Simulation summary

| compound | symmetry | system | method | work function φ [eV] |
|---|---|---|---|---|
| (11-20)-oriented hexagonal GaPtCa surface | P-6m2 | 8.6 Å slab | MS-PBEl | 3.6 |